Simulation summary

InTi₃ (I4/mmm, No. 139) was studied in DFT-r2SCAN, where its calculated Eg equals 0.00 eV.
Within MN15-L, B19 TiPd (Pmma) (-3.6% uniaxial strain along [100]) is found to have a calculated Eg of 0.00 eV.